Simulation summary

K$_{3}$LuTa$_{2}$O$_{8}$ (P$\bar{3}$m1, no. 164) was studied in LDA, where its electron effective mass m* equals 0.52 m_0.
Within r²SCAN, ordered Rb$_{2}$NaP$_{0.5}$As$_{0.5}$ (P$\bar{6}$m2, no. 187) is found to have an electron effective mass m* of 0.15 m_0.
Within MS1, FrAlS$_{2}$ (C2/c, no. 15) is found to have an electron effective mass m* of 0.32 m_0.
Within r2SCAN+D3(BJ)-ATM, BaMgNa$_{2}$V$_{2}$O$_{8}$ (P$\bar{3}$, no. 147) (remark: doubtful) is found to have an electron effective mass m* of 4.80 m_0.
Ca$_{2}$Au$_{2}$SeTeF$_{2}$ (P4mm, no. 99) was studied in r2SCAN+rVV10, where its electron effective mass m* equals 0.25 m_0.
Ca4Sc2Ga4O13 (I-42m) was studied in GGA-PBEsol, where its electron effective mass m* equals 0.47 m_0.
Within r2SCAN+rVV10, HfGeO$_{4}$ (hafnium germanate) (P$\bar{4}$2$_{1}$m, no. 113) is found to have an electron effective mass m* of 0.48 m_0.
CsRbLi4Bi2 (Pmm2) was studied in mBJ, where its electron effective mass m* equals 0.23 m_0.
Within HSE06+D3(BJ), AsOBr (P4/nmm, no. 129) is found to have an electron effective mass m* of 0.25 m_0.
Within PBEsol+D3(BJ), perovskite magnesium metagermanate is found to have an electron effective mass m* of 0.38 m_0.
Rb2SnZn2Te4 (C2/m) was studied in HSEsol (remark: doubtful), where its electron effective mass m* equals 0.38 m_0.
Pb$_{2}$CdSnSe$_{4}$ (R3m, no. 160) was studied in optB88-vdW, where its electron effective mass m* equals 0.14 m_0.
MgPb$_{2}$S$_{3}$ (Immm, no. 71) was studied in LDA, where its electron effective mass m* equals 0.23 m_0.
AuSiAs (R3m, no. 160) was studied in GGA-PBEsol, where its electron effective mass m* equals 0.15 m_0.
Within r²SCAN, LaTlSe$_{2}$ (P6$_{3}$/mmc, no. 194) (remark: doubtful) is found to have an electron effective mass m* of 0.70 m_0.
Within GGA-PBEsol, KCdSbBr3Cl3 (P1) (remark: doubtful) is found to have an electron effective mass m* of 0.94 m_0.
ordered AlSiAs$_{0.5}$P$_{0.5}$ (Cm, no. 8) was studied in GGA-PBEsol (remark: doubtful), where its electron effective mass m* equals 0.33 m_0.
GaAl4N5 (R3m) was studied in GGA-PBEsol, where its electron effective mass m* equals 0.38 m_0.
Within PBEsol+U, trigonal FeBaSeO6 (P312, No. 149) is found to have an electron effective mass m* of 1.34 m_0.
Within LDA, NaLi$_{2}$AcP$_{2}$ (P$\bar{3}$m1, no. 164) is found to have an electron effective mass m* of 0.38 m_0.
Within r2SCAN+D3(BJ), CsNaZnS$_{2}$ (C2/c, no. 15) is found to have an electron effective mass m* of 0.28 m_0.
Within TASK, Sr$_{2}$SCl$_{2}$ (P$\bar{3}$m1, no. 164) is found to have an electron effective mass m* of 0.66 m_0.
Within GGA-PBEsol, BeZnTe2 (Pmc21) is found to have an electron effective mass m* of 0.31 m_0.
CdZn$_{2}$SSe$_{2}$ (I$\bar{4}$m2, no. 119) was studied in r²SCAN, where its electron effective mass m* equals 0.13 m_0.